Calculated properties

r2SCAN+U run on BaCoCm2O5 in Immm finished: splitting between the top valence band and the next same-spin band = 0.08 eV
r²SCAN run on Sc5ZrRh6 in Cmmm finished: spectral width of the hyperbolic regime = 0.00 eV, absorptive part ε2 of the interband dielectric function averaged from 800 to 2500 nm = 30